Computed values

crystal & symmetry & theory & volume [Å³ per atom] \\
\hline
Sr2LuTaO6 & C2/m & r2SCAN & 13.8 \\